{"formula": "baddeleyite (ZrO2)", "case": "Ag_Zr center, charge -2, spin 1/2, about C1 symmetry, nucleus: O with 3 Zr at 2.09 to 2.22 Å and 1 Ag at 2.12 Å, 2.12 Å from the atom with the most spin", "xc": "HSE06", "oxygen-17 hyperfine interaction tensor eigenvalue closest to zero [MHz]": -26.7, "¹⁷O principal hyperfine coupling constant (middle by magnitude) [MHz]": -26.9, "largest-magnitude principal value of the ¹⁷O hyperfine tensor [MHz]": -68.2, "core-polarization contribution to the ¹⁷O isotropic hyperfine coupling constant [MHz]": 11.1}
{"formula": "α-SiO2(0001) (quartz) with 9.7 geminal Si–OH groups per nm²", "case": "surface Si atom (bonded to 3 O, and to S of the adsorbate; 1.0 Å below the adsorbate-free surface's top heavy atom) beside reacted atomic S (turned into HOS (with OH from the slab, on Si)), adsorption density 0.70 nm⁻²", "xc": "r²SCAN on r²SCAN+rVV10 geometries", "remark": "other products may be lower", "ground-state q_Bader(Si) [e]": 3.09, "Q_Bader of Si (final state, incl. core-hole charge) [e]": 2.83}
{"formula": "cubic Y2O3", "case": "Zr_Y–F_O center, charge -2, on the Y site with 6 O at 2.25 to 2.33 Å, atom: F with 4 Y at 2.30 to 2.41 Å and 5 O at 2.57 to 2.71 Å, part of the defect", "xc": "HSE06 ΔSCF on r²SCAN geometries", "remark": "such values missed their lab check, which had only other elements; the ground state's spin is unsure", "F 1s binding energy minus that of fluorine substituting for oxygen in charge state +1 [eV]": -2.16}
{"formula": "vacant O site near the boundary between HfO2 and GaN(0001)", "case": "3.3 Å from the Ga-face GaN (0001) interface (interface 1) into the amorphous HfO2, bonded to 4 Hf", "xc": "HSE06", "remark": "one site in one model; one charge is only metastable; the defect moves or rebonds away from this site; a lower structure may be missing; this method missed its lab check; includes rebonding", "ET,vert(+1→+2) − EV(GaN) [eV]": 1.49, "offset ΔQ of the potential energy minima in the configuration coordinate diagram, +2/+1 [amu^½ Å]": 27.1}
{"formula": "amorphous InZnO_x (In/Zn = 1/1)", "case": "In atom (bonded to 5 O and 1 H; to 5 O without the defect; 1.93 Å from the defect) at interstitial H (charge -1; as H on metal; nearest metals Zn at 1.6 Å, In at 1.9 Å, Zn at 2.2 Å, In at 3.2 Å and In at 3.2 Å)", "xc": "r2SCAN", "remark": "such values missed their lab check, which had only other elements; a learned potential made the glass; usually not the lowest form at this charge", "indium-115 quadrupolar coupling C_Q [MHz]": -72, "electric field gradient asymmetry parameter": 0.56}
{"formula": "RhSi", "sg": "P213", "case": "free-standing 1.69 nm diameter [100] nanowire, 82 atoms per repeat, as Rh41Si41, 300 K, current along the wire", "xc": "RPBE on rescaled r²SCAN geometries", "remark": "not checked against measurements; partly reconstructed from the ideal cut", "G_ball [G₀]": 2.85, "area-normalized ballistic conductance [×10¹⁵ S/m²]": 0.0959, "area-normalized ballistic conductance relative to bulk": 0.939, "electrical conductivity normalized to the bulk value for the same constant relaxation time": 0.350}
{"formula": "InAlP2 (P-4m2) with Si on 3.12% of the In sites (3.4×10²⁰ cm⁻³)", "case": "ordered alloy, periodic array of neutral dopants, at the undoped r2SCAN lattice, no spin-orbit coupling", "xc": "LAK on r²SCAN geometries", "remark": "the same calculation in HSE06 missed its lab check", "calculated doping-induced band gap change between the host-like band edges [eV]": -0.059}
{"formula": "SiGe (F-43m) with Se on 3.12% of the Si sites (7.3×10²⁰ cm⁻³)", "case": "ordered alloy, periodic array of neutral dopants, at the undoped r2SCAN lattice, site symmetry -43m, no spin-orbit coupling", "xc": "TASK on r²SCAN geometries", "remark": "not checked against measurements; its carriers are neither clearly free nor bound", "VBM shift upon doping, with host-core alignment [eV]": -0.102, "band-unfolding weight of the VBM state [%]": 96, "projection of the VBM state onto Se [%]": 2.1}
{"formula": "zinc-blende GaP", "sg": "F-43m", "case": "O_P–Mg_Ga center, charge 0, C3v symmetry, atom: the defect's O, with 1 Mg and 3 Ga as neighbours", "xc": "r2SCAN", "remark": "the cell may be too small", "on-site force constant along the stiffest axis (all other atoms fixed) [eV/Å²]": 8.02, "intermediate principal value of the onsite force-constant tensor Φii (all other atoms clamped) [eV/Å²]": 4.85, "smallest eigenvalue of the on-site force-constant matrix with all other atoms held fixed [eV/Å²]": 4.83}
{"formula": "Ni3Si", "sg": "Pm-3m", "case": "L12 structure, in shear on (111) along [11-2], other stresses relaxed", "xc": "r2SCAN", "remark": "past the first instability in r2SCAN", "ΔV/V0 at shear strain γ = 7% [%]": 0.2, "ΔV/V0 at shear strain γ = 10.5% [%]": 0.4, "ΔV/V0 at shear strain γ = 14% [%]": 0.6, "ΔV/V0 at shear strain γ = 14.9% [%]": 0.7, "ΔV/V0 at shear strain γ = 15.8% [%]": 0.7, "ΔV/V0 at shear strain γ = 17.5% [%]": 0.8}
{"formula": "amorphous GaZnO_x (Ga/Zn = 1/2)", "case": "O atom (bonded to 4 Zn; 2.99 Å from the defect) at an O vacancy holding two H (charge 0; as two H on metals; the missing O was bonded to 1 Ga and 3 Zn; nearest metals Ga at 1.8 Å, Zn at 2.1 Å, Zn at 2.2 Å, Zn at 3.1 Å and Zn at 3.2 Å)", "xc": "LAK on r²SCAN geometries", "remark": "such values missed their lab check; a learned potential made the glass; includes a lasting rearrangement of the glass", "¹⁷O QCC (C_Q) [MHz]": 1.18}
{"formula": "C on O's site near the interface of amorphous HfO2 on amorphous In3GaZn2O8", "case": "2.5 Å into the amorphous In3GaZn2O8 from interface 1", "xc": "HISS", "remark": "one site in one model; one charge is only metastable; the glass itself may hold the carrier; includes a wider rearrangement of the stack; its depth differs with its charge; the same calculation in HSE06 missed its lab check", "ε(+4/+3) − E_VBM, a-In3GaZn2O8 [eV]": 3.79, "ε(+2/-2) − E_VBM, a-In3GaZn2O8 [eV]": 3.51}
{"formula": "Ni2Al3", "sg": "P-3m1", "case": "migration of the B interstitial, B displacing Ni from its lattice site at rest, top saddle point for migration within (001), 3 Ni + 3 Al neighbours, Al host atoms off their ideal sites", "xc": "r2SCAN", "remark": "rough, from a coarse k-mesh", "Ω_rel [Å^3]": 5.6}
{"formula": "amorphous multicomponent oxide with In, Ga and Zn cations in a mole ratio of 1:1:2", "case": "O atom (neighbours Ga at 1.85 Å (which has 4 O), Ga at 1.92 Å (4 O), In at 2.10 Å (6 O); 2.37 Å from the defect) at interstitial H (charge -1; as H on metal; nearest metals Ga at 1.7 Å, Zn at 1.8 Å, Zn at 2.3 Å, Ga at 2.4 Å and Ga at 3.5 Å)", "xc": "LAK on r²SCAN geometries", "remark": "such values missed their lab check; a learned potential made the glass; usually not the lowest form at this charge", "¹⁷O QCC (C_Q) [MHz]": 4.87, "electric field gradient asymmetry parameter": 0.46}
{"formula": "one Br atom on free-standing monolayer 1H-WSe2 with a double Se vacancy spanning both faces at minimum separation", "xc": "r²SCAN+rVV10", "remark": "barely checked against measurements", "binding energy at the most stable site (relative to the free atom, positive if bound) [eV]": 2.63, "formation energy at the deepest site with ½ Br2 as reference [eV]": -1.48, "energy of the deepest site relative to adsorption on the pristine sheet [eV]": -1.81}
{"formula": "bare La2O3(0001) in its hexagonal polymorph", "case": "ordered monolayer of the amine C8H19N (R-NH2 → RNH2*, R = octyl), surface density 2.99 molecules per nm², 2 in each cell", "xc": "rev-vdW-DF2", "remark": "not checked against measurements", "ΔE_rxn per molecule (vs uncoated surface + gas, negative if favourable) [eV]": -1.26, "SAM formation energy per area vs the unfunctionalized surface and gas-phase precursor (favorable when negative) [eV/nm²]": -3.8}